DFT results

When an O vacancy near the interface of amorphous HfO2 on amorphous InGaZn4O7 (0.9 Å into the amorphous InGaZn4O7 from interface 2, at a site bonded to 1 Hf + 1 In + 2 Zn) is calculated with HSE06 (remark: one site in one model), the net spin moment of the cell at charge 0 is 0.00 Bohr magnetons and the shortest Zn-In distance across the vacancy in charge state 0 is 2.67 Å. We ran r2SCAN on O vacancy in the vicinity of the a-InGaZnO4/a-HfO2 interface (1.4 Å into the amorphous InGaZnO4 from interface 1, at a site bonded to 1 Ga + 2 Zn) (remark: one site in one model; a metastable level in HSE06; the glass itself may hold the carrier; includes a wider rearrangement of the stack; the carrier is trapped on other atoms nearby; not converged with the cell's size; the same calculation in HSE06 missed its lab check) and found that its Et − Ev (+1/0), a-InGaZnO4 is 0.54 eV. We ran DD-r2SCAN on interstitial H in beta-Si3N4 (P63/m) (net spin 1 μB at charge 0 and 0 μB at charge -1, in a metastable form at charge -1) (remark: one charge is never the lowest (negative U); one vibration describes it poorly; such values missed their lab check) and found that its Huang–Rhys factor in charge state 0, starting from the geometry of charge state -1 is 39, its ħΩ (charge 0, 0/-1 configuration coordinate) is 55 meV, its Huang–Rhys factor in charge state -1, starting from the geometry of charge state 0 is 16, its ħΩ (charge -1, 0/-1 configuration coordinate) is 97 meV, its PL band width W(0 K) for electron capture by the 0 state is 0.45 eV and its luminescence band width at 0 K for capture of a hole by the defect with charge -1 is 0.65 eV. We ran PBE0-D3(BJ) on the gas-phase reaction HfCp(NMe2)3 + H2O → HfCp(NMe2)2(OH) + HNMe2 (remark: not checked against measurements) and found that its reaction enthalpy change, ΔH_rxn (298 K) is -55.7 kJ/mol and its reaction entropy at 298 K and 1 bar is 30 J/(mol K). When an isolated pair of neutral Ne and I atoms (lowest electronic state found, head-on collision, by centre-of-mass energy) is calculated with scalar-relativistic MP2 (remark: not checked against measurements), the distance of closest approach r0 at E = 1000 eV is 0.505 Å and the distance of closest approach r0 at E = 3000 eV is 0.3357 Å. We ran rev-vdW-DF2//r2SCAN+rVV10 on the reaction Zr* + pyridine(g) → Zr(py)* (py = pyridine) at a top Zr atom (originally bonded to 6 F) on β-ZrF4 (-111) surface (1.80 nm² cell) (remark: not checked against measurements; a state may be metastable) and found that its ΔE_uptake of the ligand is -1.12 eV. When a near-interfacial C DB (three back bonds to Si) with added Cl in a stack of SiO2 on {0001}-oriented 4H-SiC (0.9 Å into the 4H-SiC from interface 2, the C face, (000-1), of 4H-SiC against SiO2) is calculated with r2SCAN (remark: one site in one model; the site was built around H, so may be tight; a lower structure may be missing; not checked against measurements), the binding energy of Cl relative to a free Cl atom (positive if bound), charge state 0 before and after binding is 2.34 eV, the E_bind relative to an isolated Cl atom (Fermi energy at the 4H-SiC VBM, positive for exothermic binding) is 2.34 eV, the E_bind(Cl) (isolated-atom reference, exothermic positive, EF at midgap of 4H-SiC) is 2.34 eV and the energy gain on capture of a neutral Cl atom from vacuum (Fermi level at the 4H-SiC conduction-band minimum, positive if exothermic) is 1.18 eV. We ran LAK on r2SCAN geometries on a Zn atom (bonded to 4 O; 3.66 Å from the defect) (the higher in coupling of 2 such) at interstitial H (charge -1; as H on metal; nearest metals Ga at 1.6 Å, Ga at 2.1 Å, Zn at 3.3 Å, In at 3.3 Å and Ga at 3.3 Å) in amorphous InGaZnO4 (remark: such values missed their lab check; a learned potential made the glass; usually not the lowest form at this charge) and found that its ⁶⁷Zn quadrupole coupling constant (C_Q) is 26.1 MHz. When the point defect Zr_Al in alpha-Al2O3 (R-3c, No. 167) (charge 0, spin 1/2, about C1 symmetry, nucleus: Zr with 6 O at 1.99 to 2.19 Å, part of the defect and with the most spin) is calculated with HSE06 (remark: not checked against measurements), the quadrupolar coupling constant of ⁹¹Zr is -51.8 MHz and the asymmetry parameter of the electric-field-gradient (EFG) tensor is 0.35. We ran r2SCAN on an O atom (bonded to 2 In and 1 Ga; 2.58 Å from the defect) at an O vacancy holding one H (charge -1; as H on metal; the missing O was bonded to 1 In and 2 Ga; nearest metals Ga at 1.8 Å, Ga at 2.0 Å, Ga at 2.8 Å, In at 3.0 Å and Zn at 3.3 Å) in amorphous In-Ga-Zn oxide (In:Ga:Zn = 1:3:2) (remark: such values missed their lab check; a learned potential made the glass; metals trap two of the electrons, and in HSE06 such forms are almost never as stable as charge +1; includes a lasting rearrangement of the glass) and found that its electric quadrupole coupling constant C_Q of the O-17 nucleus is 5.94 MHz and its EFG tensor asymmetry is 0.38. When the Ru(0001)/RhAl(110) junction between hcp Ru and CsCl-type RhAl (listed from the bottom up, matched at 15:8 surface cells, strained by up to 1.9%, close-packed rows parallel) is calculated with LAK + Landauer transport (remark: the same calculation in r2SCAN missed its lab check on sharp joins of pure metals; an idealized interface), the specific resistance is 3.24 fΩ m², the average reflection probability R for electrons incident from the lower Ru side is 87.4 %, the mean electron reflection probability, upper RhAl side is 49.0 % and the area-normalised Landauer conductance, G/A is 0.2103 ×10¹⁵ S/m². When the point defect v_B in c-BN (in its lowest form at each charge) is calculated with HSE06 (remark: not checked against measurements), the formation enthalpy change ΔHf of the defect (q = -1, EF = E_VBM) at -1.5% hydrostatic volumetric strain is 58 meV, the formation enthalpy change ΔHf of the defect (q = -1, EF = E_VBM) at +1.5% hydrostatic volumetric strain is -69 meV, the change in defect formation energy at -2% biaxial strain in the (001) plane, most favorable orientation, charge state -1, Fermi level at the VBM is -128 meV, the change in defect formation energy at +2% biaxial strain in the (001) plane, most favorable orientation, charge state -1, Fermi level at the VBM is -431 meV, the E_form(ε = -1%) − E_form(ε = 0), uniaxial σ ∥ [110], q = -1, EF = EV, lowest-energy orientation is -52 meV and the E_form(ε = +1%) − E_form(ε = 0), uniaxial σ ∥ [110], q = -1, EF = EV, lowest-energy orientation is -143 meV. When InGaZnO4 (R3m) with Si on 11.1% of the In sites (1.4×10²¹ cm⁻³) (crystal with Ga and Zn in separate layers, periodic array of neutral dopants, at the undoped r2SCAN lattice, no spin-orbit coupling) is calculated with LAK on r2SCAN geometries (remark: not checked against measurements), the Fermi level relative to the conduction band minimum is 1.300 eV. When SiH2Br2 adsorbed on Si-terminated tetragonal WSi2(112) is calculated with r2SCAN+rVV10//rev-vdW-DF2 (remark: the same calculation in rev-vdW-DF2 missed its lab check on binding energies), the adsorption free energy in the harmonic approximation at 200 °C and 10 Pa is 0.75 eV, the adsorption free energy in the harmonic approximation at 300 °C and 10 Pa is 0.99 eV and the adsorption free energy in the harmonic approximation at 400 °C and 10 Pa is 1.23 eV. When the reaction Si-O + H2O → Si-OH + H-O of one molecule with one Si-O bond in amorphous HfSiO4 (at one 1.59 Å bond picked for a low transition state, with the attacked Si bonded to 4 O, and the leaving O to 1 Si and 1 Hf at an angle of 117° to the bond) is calculated with r2SCAN+rVV10 (remark: this method missed its lab check on reaction energies; a learned potential made the glass; other bonds change too; the search is unsure in glasses with a metal; the attacked bond doesn't fully break), the Gibbs free energy of reaction at 25 °C with each gas at 1 bar is 0.10 eV, the Gibbs free energy of reaction at 400 °C with each gas at 1 bar is 0.73 eV and the Gibbs free energy of reaction at 900 °C with each gas at 1 bar is 1.53 eV. We ran rev-vdW-DF2 on AlBr on the Al/Sc-terminated (111) surface of Al3Sc (remark: this method missed its lab check) and found that its E_ads (negative if bound) is -2.04 eV and its ΔEf (vs. Al(s), HBr(g), H2(g)) is -1.66 eV. When the surface reaction AlH2Cl_ads → AlHCl_ads + H_ads on single-crystal W(110) is calculated with harmonic transition-state theory on optB88-vdW//rev-vdW-DF2 (remark: the same calculation in rev-vdW-DF2 missed its lab check on barriers), the log₁₀ of the forward rate constant kf (s⁻¹) at 200 °C is 12.8, the log₁₀ of the forward rate constant kf (s⁻¹) at 300 °C is 12.8, the log₁₀ of the forward rate constant kf (s⁻¹) at 400 °C is 12.8, the base-10 logarithm of the per-site reverse rate constant in s⁻¹ at 300 °C and unit coverages is 11.5 and the log10 of the reactive uptake coefficient per gas-surface collision at T = 300 °C is 0.0. We ran PBEsol on r2SCAN geometries on slip by 1/2[1-10] on (111) in Ge (Fd-3m) (in the shuffle set, with 2×10²⁰ free electrons per cm³) (remark: not checked against measurements) and found that its γ_usf with in-plane atomic positions held fixed and relaxation along the plane normal is 1155 mJ/m². When gaseous CH2OH (name: hydroxymethyl radical) is calculated with ωB97M-V//ωB97X-D3(BJ), the IE_ad is 7.48 eV. When one NO molecule in borophosphosilicate glass with a 3:2:14 molar ratio of boron to phosphorus to silicon (model composition Si28B6P4O75) (at one cell's lowest site, centred 3.1 Å from the nearest atom of the undisturbed glass, closest contact N to O 2.92 Å) is calculated with r2SCAN on r2SCAN+rVV10 geometries (remark: not checked against measurements; the glass is a bond-switching model; the search can miss sites where the gas takes an electron or reacts), the binding energy of the dissolved species in the host (free gas as zero, negative if bound) is -0.14 eV. When the (H_i + C_Si) complex in 4H-CSi (P63mc, No. 186) (4H polytype, charge 0, Cs symmetry, local vibrational mode: the 2nd highest of 5, a bend or wag of H across its bond to C) is calculated with PBEsol at r2SCAN's lattice, the ω_harm is 980 cm^-1. We ran transition-state theory with Eckart tunneling on PW6B95-D3(BJ)//ωB97X-D3(BJ) on the gas-phase protolysis Rh(acac)3 + HI → Rh(acac)2I + Hacac (Hacac: acetylacetone (enol), acac: acetylacetonate) (remark: the same calculation in ωB97M-V missed its lab check on rates) and found that its log10(k∞/cm³ molecule⁻¹ s⁻¹) at 100 °C is -23.5, its log10(k∞/cm³ molecule⁻¹ s⁻¹) at 200 °C is -21.4, its log10(k∞/cm³ molecule⁻¹ s⁻¹) at 300 °C is -19.9 and its log10(k∞/cm³ molecule⁻¹ s⁻¹) at 400 °C is -18.9. We ran ωB97M-V with measured sublimation enthalpies on the reaction Ru(acac)2(CO)2(g) + chd(g) → Ru(s) + cyclo[CH2CH2CH2CH2CHCH](g) + 3 C2H4(g) + 6 CO(g) (acac: acetylacetonate, chd: 1,3-cyclohexadiene) (remark: this method missed its lab check) and found that its change in enthalpy on reaction, ΔH, at 298 K is 4.75 eV. We ran r2SCAN-D4/SMD//B3LYP-D4 on the wet-etch step in which aqueous HF2⁻ breaks the Hf-O bond of the HfO2 cluster model Hf(OH)3-OHf(OH)3 (2 further explicit waters, etchant at 1 mol/L, a path on which the metal first binds the new group) (remark: this method missed its lab check; includes the metal's uptake of water; the metal may hold too few waters; forms with a further bridge, which can be much lower, were left out) and found that its free energy of intermediate 3 with respect to the isolated reactants at 25 °C (bond not yet cleaved, metal bearing a new group other than water) is -165.6 kJ/mol, its ΔG_TS4 relative to the sum of the isolated reactants (Hf-O scission, T = 25 °C) is -107.4 kJ/mol and its ΔGPC relative to isolated reactants (T = 25 °C) is -122.5 kJ/mol. When Ru at an W site in a-W39Si23N38 (mean over sites) is calculated with RPBE on r2SCAN geometries (remark: not checked against measurements; a learned potential made the glass; some hops differ from the host atom's; sites were chosen for an easy hop of the host's atom), the binding energy of the solute–V_W pair at neighbouring sites (positive = bound) is 0.00 eV and the activation energy offset from tungsten self-diffusion by vacancy hopping (migration energy difference minus vacancy binding energy) is -0.19 eV. We ran ωB97M-V//ωB97X-D3(BJ) on gaseous AuF2⁺ (triplet, cation of: gold difluoride) (remark: the singlet is spin-contaminated, so the true gap is probably about twice this) and found that its electronic energy difference (singlet minus triplet) is 0.14 eV. When the Langmuir–Hinshelwood step H2* + Cl* → HCl* + H* on the (110) surface of Mo precovered with 5.3 Cl per nm² (1.12 nm² cell) is calculated with optB88-vdW//rev-vdW-DF2 (remark: not checked against measurements; the layer rearranges into a higher form than its reference, and a lower one may exist; an adsorbed state may be short-lived), the energy of reaction with all species adsorbed separately is 0.90 eV. When the gas-phase dissociation GaMe2Br⁺ → GaMeBr⁺ + CH3 is calculated with ωB97M-V//ωB97X-D3(BJ) (remark: not checked against measurements), the dissociation energy at 0 K is 0.71 eV. When one impact of a neutral 14.3 eV Xe atom on bare Pt(111) (incident at 45° from the normal, on a line that passes 1.30 Å from Pt at the top and 0.93 Å from Pt at the top, slab at 0 K, depths below the host's highest atom, negative above it) is calculated with r2SCAN molecular dynamics (remark: one trajectory, not a mean), the nearest-neighbor distance of the projectile at t = 89.9 fs is 2.03 Å, the nearest-neighbor distance of the projectile at t = 131.4 fs is 2.41 Å, the nearest-neighbor distance of the projectile at t = 171.6 fs is 2.83 Å, the nearest-neighbor distance of the projectile at t = 229.9 fs is 4.05 Å and the nearest-neighbor distance of the projectile at t = 268.9 fs is 4.57 Å. When the (v_Co + Mn_Co) complex in hcp Co (in the lowest form on its migration path) is calculated with RPBE (remark: a rival form or path lies close; this method missed its lab check), the lowest principal elastic dipole moment (positive sign: defect expands the lattice) is -3.3 eV, the intermediate eigenvalue of the elastic dipole tensor (positive for lattice expansion) is -3.0 eV and the largest principal value of the elastic dipole tensor (positive for lattice expansion) is -1.4 eV. When SiH3I/NiSi(010) (Ni/Si-terminated, axis convention b < a < c) is calculated with detailed balance with unit sticking on optB88-vdW//rev-vdW-DF2 (remark: the same calculation in rev-vdW-DF2 missed its lab check on binding energies; some starts fell apart, so it may be short-lived), the log₁₀ of the desorption rate coefficient in s⁻¹ at 200 °C is 6.1, the log₁₀ of the desorption rate coefficient in s⁻¹ at 300 °C is 7.9 and the log₁₀ of the desorption rate coefficient in s⁻¹ at 400 °C is 9.2. When the point defect Mg_In in bixbyite In2O3 (charge +1, spin 1, on the In site with 6 O at a mean 2.19 Å, about C1 symmetry, nucleus: Mg with 6 O at 2.06 to 2.20 Å, part of the defect, 2.2 Å from the atom with the most spin) is calculated with PBEsol on HSE06 geometries (remark: a lower, rearranged state exists; the isotropic part lacks core polarization), the ²⁵Mg isotropic hyperfine coupling constant is 2.38 MHz and the axial component b of the ²⁵Mg hyperfine tensor (A∥ = A_iso + 2b) is 0.05 MHz.